Computed values

ordered Hf0.25Ti0.75O2 (Pm), +2% biaxial strain in the (001) plane | SCAN | CBM effective mass: 1.14 m_0